{"formula": "Mg2Zn3O5", "sg": "Cm", "case": "Al substituting for Zn (site 3 of 3), 1 in 9", "xc": "MACE-MPA-0 (machine-learned potential)", "substitution energy [eV]": -2.76}
{"formula": "TiGeSi", "sg": "P2_1/c", "case": "(010)-oriented surface, slab thickness = 9.8 Å", "xc": "PBE", "work function [eV]": 3.87}
{"formula": "hafnium aluminum germanide Hf8Al3Ge", "sg": "P422", "case": "In_Al (site 2 of 3), 1-in-6 replacement", "xc": "PBEsol", "substitution energy [eV]": 0.81}
{"formula": "MnCl3 (manganese(III) chloride)", "sg": "P3_212", "case": "2D sheet, 1 layer thick", "xc": "rVV10", "remark": "not the ground state", "net magnetic moment [μB/atom]": 1.00}
{"formula": "SiGe2N4", "sg": "P2_1/m", "case": "(010)-oriented surface, slab thickness = 4.5 Å", "xc": "WC", "ionization energy [eV]": 5.96}
{"formula": "Ta2MoCo intermetallic", "sg": "Fm-3m", "xc": "EAM (force field)", "shear modulus (Hill average) [GPa]": 50.15, "Young's modulus (Hill average) [GPa]": 137.2, "elastic constant C11 [GPa]": 202.7, "elastic constant C12 [GPa]": 158.4, "elastic constant C44 [GPa]": 85.79, "Poisson's ratio (Hill average)": 0.368}
{"formula": "Hf2CN", "sg": "P4/mmm", "case": "(110)-oriented surface, slab thickness = 6.9 Å", "xc": "r2SCAN", "work function [eV]": 2.77}
{"formula": "Sc2O3 (scandium oxide)", "sg": "R-3", "case": "(11-20)-oriented surface, slab thickness = 8.1 Å", "xc": "PBEsol", "surface energy [J/m2]": 1.41}